Calculated properties

When a surface Hf atom (bonded to 6 O and H; 1.1 Å below the adsorbate-free surface's top heavy atom) beside intact adsorbed B2H6 on pristine monoclinic HfO2(-111) (coverage 0.76 per nm²) is calculated with r2SCAN ΔSCF on r2SCAN+rVV10 geometries (remark: its lab check passed, but had no case like this; at best metastable, as a reacted form is lower; less sure for a transition metal in a compound), the Hf 4f7/2 relative binding energy (substrate line set to zero) is 0.22 eV, the initial-state part of BE(Hf 4f7/2) − BE(substrate Hf 4f7/2) is 0.16 eV and the final-state contribution to the Hf 4f7/2 core-level shift relative to the substrate peak is 0.06 eV.